DFT results

Task: estimate the r2SCAN result for the (201) surface of Ca6CBi2 [P4/mmm] (remark: perhaps lowered by a distortion).
Answer: surface energy γ 0.75 J m⁻²

Q: What does r2SCAN+rVV10 give for the (100) surface of BeSiS3 [I-42d] (remark: perhaps lowered by a distortion)?
A: The surface energy γ is 0.85 J m⁻².

Task: estimate the r2SCAN result for the intermetallic Na4CdTl3 (112) surface [P-4m2, No. 115].
Answer: surface energy γ 0.40 J m⁻²

Task: estimate the r2SCAN result for the (110) surface plane of potassium cuprate(III) (KCuO2) [Pmmm, No. 47].
Answer: surface energy γ 0.39 J m⁻²

Task: estimate the r2SCAN result for the (0001) surface plane of scandium indium sulfide ScInS2 [R-3m, No. 166].
Answer: surface energy γ 0.05 J m⁻²

Q: What does r2SCAN+rVV10 give for the (21-31) surface plane of titanium ruthenium arsenide TiRuAs [P-62m, No. 189]?
A: The surface energy γ is 1.88 J m⁻².

Q: What does r2SCAN give for the (0001) surface plane of manganese tin germanide Mn3SnGe2 [P6/mmm, No. 191]?
A: The surface energy γ is 1.16 J m⁻².

Q: What does r2SCAN+rVV10 give for the (0001) surface plane of lithium indium silicide LiInSi [P63mc, No. 186] (remark: may be polar)?
A: The surface energy γ is 0.93 J m⁻².

Task: estimate the r2SCAN result for the intermetallic SrAg4Au (10-11) surface [P-6m2, No. 187].
Answer: surface energy γ 0.88 J m⁻²

Task: estimate the r2SCAN+rVV10 result for the Cs4SSe3Te2 (100) surface [P1, No. 1].
Answer: surface energy γ 0.28 J m⁻²

Q: What does r2SCAN give for the (310) surface plane of strontium tantalum oxide Sr3Ta2O8 [I41/a, No. 88]?
A: The surface energy γ is 0.89 J m⁻².

Q: What does r2SCAN give for the (001) surface of Be2GeSiN4 [I-42m]?
A: The surface energy γ is 2.73 J m⁻².